Calculated properties

| Compound | Symmetry | System | Functional | Remark | Result |
|---|---|---|---|---|---|
| CH3OH* → CH3O* + H* on Mo(110) precovered with 2.9 (CH3)3CN/nm² | - | cell cross-section 1.75 nm^2 | harmonic transition-state theory on RPBE//rev-vdW-DF2 | any barrier to entering the layer is left out | log10 of the reaction probability per collision from the gas (300 °C, if the layer doesn't block it) -9.5 |
| amorphous In-Ga oxide (In:Ga = 1:5) | - | O atom (bonded to 3 Ga; 3.16 Å from the defect) at an O vacancy holding one H (charge -1; as H on metal; the missing O was bonded to 1 In and 2 Ga; nearest metals Ga at 1.4 Å, Ga at 1.6 Å, In at 2.4 Å, Ga at 2.9 Å and Ga at 3.4 Å) | DFT (r2SCAN) | not checked against measurements; a learned potential made the glass; metals trap two of the electrons, and in HSE06 such forms are almost never as stable as charge +1; without the cell's charged background, about 0.2 eV higher per unit of positive charge; with the core hole its sign may differ | initial-state O 1s binding-energy shift (relative to its element's mean in the defect-free film) -0.32 eV; initial-state O 1s binding-energy shift (relative to the same atom without the defect) -0.29 eV |
| N2H4 adsorbed on Ru(0001) precovered with 3.1 Me-amd per nm² | - | 1.59 nm² cell, Me-amd: N,N'-dimethylacetamidinate | rev-vdW-DF2 | this method missed its lab check on clean surfaces; the clean surface's cell may differ in width | change in adsorption energy from the clean surface (positive if weaker) 1.05 eV |
| hydroxylated hexagonal La2O3(0001) surface at a coverage of 10.0 OH nm⁻² | - | surface O atom (bonded to O and 5 La; 3.5 Å below the adsorbate-free surface's top heavy atom) beside reacted F2 (split into 2 × F (on La)), coverage 0.83 × 10¹⁴ cm⁻² | r2SCAN on r2SCAN+rVV10 geometries | one of several forms of this termination; the surface is metastable, as it has a lower form; other products may be lower; a little less sure, as it converged slowly | Bader charge of O (with the core hole, counting its charge) -0.45 e |
| dissociative electron attachment to Mg(OH)(hexafluoroacetylacetonate) in the gas phase, giving Mg(OH) + the hexafluoroacetylacetonate anion | - | hfac: hexafluoroacetylacetonato | B2GP-PLYP-D3(BJ)//ωB97X-D3(BJ) | not checked against measurements | thermochemical threshold energy at 0 K 1.35 eV |
| silicon | - | Pt(Si)-S(Si) complex, charge +1, spin 1/2, about C1 symmetry, nucleus: Si with 4 Si at 2.35 to 2.36 Å, 5.94 Å from the atom with the most spin | hybrid DFT (HSE06) | the isotropic part lacks core polarization | isotropic ²⁹Si hyperfine coupling a -26.5 MHz; axial ²⁹Si hyperfine coupling b (A∥ = a + 2b) -4.35 MHz |
| gaseous Al(nPr)Cl | - | name: chloro(propyl)aluminium | binary-encounter-Bethe (BEB) theory on G0W0 levels//ωB97X-D3(BJ) | not checked against measurements | total electron-impact ionization cross section at 8 eV 0.0162 Å²; total electron-impact ionization cross section at 10 eV 0.354 Å²; total electron-impact ionization cross section at 12 eV 0.867 Å²; total electron-impact ionization cross section at 15 eV 2.90 Å²; total electron-impact ionization cross section at 20 eV 6.73 Å²; total electron-impact ionization cross section at 30 eV 11.8 Å² |
| Au/1T-SnS2 monolayer (single adatom) | - | - | rev-vdW-DF2 | the same calculation in r2SCAN+rVV10 missed its lab check on barriers | hopping diffusion barrier in the easiest direction 0.609 eV |
| molybdenum phosphide | P-6m2 | chromium impurity atoms dissolved, element-rich limits at μi = μi(pure element) or where a vacancy formation energy reaches zero, other compounds neglected | DFT (r2SCAN) | this method missed its lab check | equilibrium activation energy of diffusion by Mo vacancies, from its most stable site (Mo-rich) 6.18 eV; equilibrium activation energy of diffusion by Mo vacancies, from its most stable site (P-rich) 4.77 eV |
| silicon carbodiimide nitride | Aea2 | Fe(C) center | DD-RSH-CAM | this method missed its lab check on levels | emission width at 300 K (electron capture at charge 0) 0.69 eV |
| gaseous POCl2 | - | name: dichlorooxophosphorus | binary-encounter-Bethe (BEB) theory on G0W0 levels//ωB97X-D3(BJ) | not checked against measurements | electron-impact ionization rate coefficient (Maxwellian electrons, kT = 2 eV) 1.4e-16 m³/s; electron-impact ionization rate coefficient (Maxwellian electrons, kT = 3 eV) 1.5e-15 m³/s; electron-impact ionization rate coefficient (Maxwellian electrons, kT = 5 eV) 1.2e-14 m³/s; electron-impact ionization rate coefficient (Maxwellian electrons, kT = 10 eV) 6.9e-14 m³/s |
| gas-phase conversion of Ta(CH3)3Cl2 to Ta(CH3CH2O)(CH3)2Cl2 via protonolysis by CH3CH2OH with release of CH4 | - | - | transition-state theory with Eckart tunneling on r2SCAN-D4//ωB97X-D3(BJ) | the same calculation in ωB97M-V missed its lab check on rates | log10 of the rate constant in cm³ molecule⁻¹ s⁻¹ (100 °C, high-pressure limit) -18.6; log10 of the rate constant in cm³ molecule⁻¹ s⁻¹ (200 °C, high-pressure limit) -18.0; log10 of the rate constant in cm³ molecule⁻¹ s⁻¹ (300 °C, high-pressure limit) -17.5; log10 of the rate constant in cm³ molecule⁻¹ s⁻¹ (400 °C, high-pressure limit) -17.2 |
| aluminum nitride | - | Ga(Al)-N(i) complex, charge +1, spin 1, about Cs symmetry, nucleus: Ga with 4 N at 1.89 to 1.96 Å, part of the defect, 1.96 Å from the atom with the most spin | hybrid DFT (HSE06) | - | quadrupole coupling eQVzz/h of ⁶⁹Ga 47.7 MHz; field-gradient asymmetry η 0.28; net spin on the atom (in its Voronoi cell) 0.030 electrons; net s spin on the atom (in its PAW sphere) 0.005 electrons; net p spin on the atom (in its PAW sphere) 0.024 electrons; net d spin on the atom (in its PAW sphere) 0.014 electrons |
| zinc-blende SiGe | - | C(Si)-V(Ge) complex, alloy with ordered site occupancy, spin-only moment 1 μ_B at charge state -1, 0 μ_B at charge state -2 | HISS | the same atoms are lower as another defect; from an extrapolated curve; such barriers missed their lab check, and real ones can be far lower | classical capture barrier from the configuration-coordinate curves (hole capture at charge -2) 1.30 eV |
| indium phosphide | - | Cu(In) center, spin-polarized, total moment 2 μB at charge state 0 and 1 μB at charge state -1 | DFT (r2SCAN) | such values missed their lab check | relaxation energy (charge 0, from the geometry of charge -1) 0.06 eV; Huang Rhys factor (charge 0, from the geometry of charge -1) 3.9; effective phonon energy (charge 0, along the 0/-1 configuration coordinate) 11 meV; relaxation energy (charge -1, from the geometry of charge 0) 0.07 eV; Huang Rhys factor (charge -1, from the geometry of charge 0) 4.3; effective phonon energy (charge -1, along the 0/-1 configuration coordinate) 12 meV |
| clean Ta(110) surface | - | Ga atom (in CH3Ga; bonded to C, and to 3 Ta of the surface) of reacted GaMe3 (split into CH3Ga (on Ta) and 2 × CH3 (on Ta)), coverage 0.81 × 10¹⁴ cm⁻² | PBEsol ΔSCF on r2SCAN+rVV10 geometries | not checked against measurements; other products may be lower | core-level Ga 2p3/2 binding-energy shift (relative to Ga bonded to 3 C in gaseous GaMe3, after adding the adsorbate-free surface's work function) -2.17 eV |
| GaAl3P4 | P-43m | Ru on Ga's site, an ordered alloy | DFT (r2SCAN) | - | distance from the Ru atom to its nearest neighbour, P (charge +1) 2.29 Å; displacement of the Ru atom from the lattice site (charge +1) 0.01 Å; distance from the Ru atom to its nearest neighbour, P (charge 0) 2.31 Å; displacement of the Ru atom from the lattice site (charge 0) 0.08 Å; distance from the Ru atom to its nearest neighbour, P (charge -1) 2.33 Å; displacement of the Ru atom from the lattice site (charge -1) 0.00 Å |
| α-cristobalite SiO2(101) with 4.9 single silanols per nm² | - | C atom (in a molecule with no bond to the surface; bonded to N and 3 C; one of 2 alike) of intact adsorbed Mo(NtBu)2(NMe2)2, coverage 0.61 per nm² | PBEsol ΔSCF on r2SCAN+rVV10 geometries | its lab check passed, but had no case like this | core-level C 1s binding energy (from the vacuum level of the adsorbate-free surface, calibrated to one measured line) 291.62 eV |
| free-standing (-111) slab of monoclinic (P21/c) Hf0.5Zr0.5O2 with 6 cation layers | - | Hf and Zr in alternate planes, 2×1 cell, bare, doped with 1 Si for Hf per 88 Å² cell, dopants in the outermost cation layer | one-shot HSE06 on r2SCAN+rVV10 orbitals and geometries | the same calculation in r2SCAN+rVV10 missed its lab check | segregation energy from the film's middle (negative if favorable) -1.339 eV per Si |
| β-Si3N4(0001) with surface densities of 6.0 nm⁻² for NH2 and 6.0 nm⁻² for NH | - | band of the Hf-N stretch of NH2 bonded to Hf (mixed with the motion of the slab's own bonds; one mode per cell) at the reacting site after the step N-H* + N-Hf(NH2)3* → (N)2Hf(NH2)2* + NH3 (earlier: HfCl4 binds at N-H and loses Cl as HCl, then NH3 replaces the grafted group's Cl with NH2, releasing HCl (three times)), supercell cross-section 1.5 nm² | DFT (PBEsol) | such values missed their lab check in r2SCAN+rVV10; the product may have lower forms; less sure, as it couples to atoms that were held | harmonic wavenumber 570 cm-1 |
| clean Ir(111) surface | - | band of the antisymmetric N-C stretch of CH3 bonded to N (mixed with the rock of CH3 bonded to N; the 2nd highest in wavenumber of 3 such; one mode per cell) at the reacting site after the step Ti(NMe2)4 → Ti(NMe2)3* + NMe2*, supercell cross-section 1.0 nm² | rev-vdW-DF2 | the product may have lower forms | mean length of the stretching bonds 1.473 Å |
| aqueous-phase H3PO4 attack that cleaves the Zr–O bond of the Zr-silicate model cluster Zr(OH)3-OSi(OH)3 | - | 3 additional explicit water molecules, 1 M etchant, pathway in which the metal first binds the incoming group | ωB97M-V/C-PCM//B3LYP-D4 | this method missed its lab check; includes the metal's uptake of water; the metal may hold too few waters; forms with a further bridge, which can be much lower, were left out | Gibbs energy of the third transition state relative to the separated reactants (Zr-O breaks, 25 °C) -41.5 kJ/mol; Gibbs energy of the product complex relative to the separated reactants (25 °C) -86.4 kJ/mol |
| bare (110) surface of rutile SnO2 | - | band of the Sn-Cl stretch of Cl bonded to Sn (one mode per cell) at the reacting site after the step MoO2Cl2 → MoO2Cl* + Cl*, supercell cross-section 1.3 nm² | DFT (PBEsol) | such values missed their lab check in r2SCAN+rVV10; the product may have lower forms; less sure, as it couples to atoms that were held | harmonic wavenumber 343 cm-1 |
| a-Mo48N12O40 | - | prepared by the melt-quenching technique | DFT (PBEsol) | a learned potential made the glass | typical distance from N to the nearest N 3.02 Å; typical distance from N to the nearest O 2.63 Å; typical distance from N to the nearest Mo 1.99 Å; typical distance from O to the nearest O 2.55 Å; typical distance from O to the nearest Mo 2.01 Å; typical distance from Mo to the nearest Mo 2.58 Å |